Compound, Space group, System, Theory, Remark, Result
AlAsB2Sb2, #156, -, PBEsol, -, lattice parameter a 3.793 Å; lattice constant c 9.475 Å
BaO6PbTi2, #107, "neutral lithium interstitial, 30-atom supercell, referenced to the pure elements", PBE, doubtful: it includes the strain energy of another functional's geometry, defect formation enthalpy ΔHf 0.47 eV
Ga2SSe, #160, "chlorine replacing sulfur (site 1 of 2), 1 of 8 replaced", LDA, doubtful: it includes the strain energy of another functional's geometry, substitution energy 0.86 eV
O4SiSn, #47, -, PBEsol, -, cell volume per atom 10.1 Å3/atom